Computed values

| Crystal | Space group | Functional | Longitudinal acoustic velocity (v_L) [km/s] | v_T [km/s] |
|---|---|---|---|---|
| HfRh3 | Pm-3m | r2SCAN meta-GGA | 5.51 | 3.06 |